Computed values

* Ag(100) slab, initially bare, with F surface coverage of 18.1 atoms per square nanometre, 1.33 nm² cell: r²SCAN+rVV10 (remark: a rebuilt layer, which a real surface needn't reach; from a provisional projection) mean ICOHP per F–Ag bond for added F coordinated to 6 Ag and lying more than 0.6 Å below at least one of them -0.46 eV, mean F–Ag bond index ICOBI for added F located more than 0.6 Å below the topmost of its 6 bonded Ag 0.06